## Ti₄CuZn (space group #123), (110)-oriented surface, 6.2 Å film
DFT (r2SCAN) results
work function: 4.10 eV

## MgAgSn (space group I4/mmm), (110) surface, 4.5 Å film
DFT (LDA) results
work function: 3.99 eV